First-principles data

formula	symmetry	system	functional	remark	result
the reaction Si3H8* → SiH3SiHSiH3* + H* on Co/Si-terminated CoSi(100) precovered with 1.3 iPr-amd per nm²	-	1.56 nm² cell, iPr-amd: N,N'-diisopropylacetamidinate	r2SCAN+rVV10//rev-vdW-DF2	the same calculation in rev-vdW-DF2 missed its lab check on clean surfaces' barriers; an adsorbate has partly split; an adsorbed state may be short-lived; it may split as it lands; the slab's lower magnetic state isn't used	activation energy (Ea) relative to the adsorbed reactant state 0.25 eV
GaN (gallium(III) nitride)	-	Li at an interstitial site, charge +1, C3v symmetry, local vibrational mode: the highest of 2, 2-fold degenerate, in a phonon gap	HSE06 at r2SCAN's lattice	its lab check passed, but had no case like this	harmonic vibrational frequency 516 cm^-1
MoCp2 adsorbed on Si-terminated hexagonal MoSi2(10-11)	-	-	rev-vdW-DF2	the surface itself rearranges	d_min(Mo–Si), adsorbate Mo to surface Si 2.56 Å; minimum Mo(ads)-Mo(surf) bond distance 3.27 Å; d_min(C–Si), adsorbate C to surface Si 1.92 Å; d_min(C–Mo), adsorbate C to surface Mo 2.22 Å; maximum Mo-C bond length within the adsorbate 2.44 Å; longest C-C bond length in the adsorbate 1.51 Å
Ga₂O₃ in the amorphous state	-	O atom (bonded to 3 Ga; 3.28 Å from the defect) at an O vacancy (charge +2; the missing O was bonded to 3 Ga; nearest metals Ga at 1.8 Å, Ga at 2.5 Å, Ga at 2.5 Å, Ga at 2.5 Å and Ga at 3.1 Å)	DFT (r2SCAN)	such values missed their lab check; a learned potential made the glass; includes a lasting rearrangement of the glass	¹⁷O quadrupolar coupling constant C_Q 5.44 MHz; η (EFG) 0.58
amorphous Ga-Zn-O with Ga:Zn = 5:1	-	O atom (bonded to 3 Ga at 1.85 to 1.88 Å), defect-free, melt-quenched sample 6	r2SCAN with semicore states	such values missed their lab check; a learned potential made the glass	¹⁷O quadrupolar coupling constant C_Q 5.86 MHz
(101) surface of α-cristobalite SiO₂ with 4.9 Q³ silanols/nm²	-	band of the antisymmetric N-C stretch of CH2 bonded to C and N (mixed with the rock of CH3 bonded to C; rock of CH2 bonded to C and N; one mode per cell) at the reacting site after the step O-SiMe3* + SiH2(NEt2)2 → O-SiH2(NEt2)* + SiMe3(NEt2) (earlier: SiMe3(NMe2) binds at O-H and loses NMe2 as HNMe2), A_cell = 1.6 nm²	DFT (PBEsol)	the product may have lower forms	mean bond distance of the stretching bonds 1.479 Å
molecular O₂ at an interstitial site in a-In-Ga-O (In:Ga atomic ratio 3:1)	-	-	DFT (r2SCAN)	a learned potential made the glass; not checked against measurements, and a related check on crystals missed	σ(U) over sites next to voids 0.22 eV
MgZnSe₂ (magnesium zinc selenide)	P-4m2	Cu-on-Mg substitution, chemically ordered alloy	DD-RSH-CAM	a charge may not be stable; this method missed its lab check	highest thermodynamically stable charge state 2 e
single-layer SnS-type SiGeSe₂ with upper Si/Se and lower Ge/Se atoms	-	concerted switching of the whole cell at fixed lattice vectors, s the path length through all atomic coordinates	r2SCAN+rVV10	not checked against measurements	armchair-direction polar displacement of the metals at reaction coordinate s = 0.23 Å 0.58 Å; armchair-direction polar displacement of the metals at reaction coordinate s = 0.55 Å 0.36 Å; armchair-direction polar displacement of the metals at reaction coordinate s = 0.85 Å 0.15 Å; armchair-direction polar displacement of the metals at reaction coordinate s = 1.13 Å 0.06 Å; armchair-direction polar displacement of the metals at reaction coordinate s = 1.39 Å -0.03 Å; armchair-direction polar displacement of the metals at reaction coordinate s = 1.74 Å -0.23 Å
monoclinic ZrO2	P21/c	Mg on Zr's site next to Nb on Zr's site, charge -2, spin 1/2, about C1 symmetry, nucleus: O with 1 Zr at 1.98 Å, 1 Nb at 1.99 Å and 1 Mg at 2.16 Å, 1.99 Å from the atom with the most spin	hybrid DFT (HSE06)	the sign means little, as η is near 1	nuclear quadrupole coupling constant of ¹⁷O -1.68 MHz; quadrupole asymmetry parameter 0.99
Ti₂AlC (titanium aluminum carbide)	P6₃/mmc	MAX phase, uniaxial tension along [10-10], all other stress components relaxed	DFT (r2SCAN)	past the first instability in r2SCAN	dilatation at 15% applied strain in tension 9.8 %; dilatation at 17.5% applied strain in tension 11.2 %; dilatation at 20% applied strain in tension 12.5 %; dilatation at 22.5% applied strain in tension 13.8 %; dilatation at 25% applied strain in tension 14.6 %
terbium-doped HfO₂ in the polar Pca2_1 phase, Tb on 6.25% of cation sites with compensating V_O on 1.56% of O sites	-	zero stress, one Hf₃₀Tb₂O₆₃ special quasirandom structure (SQS)	DFT (r2SCAN)	not checked against measurements	direction-averaged optical permittivity 4.66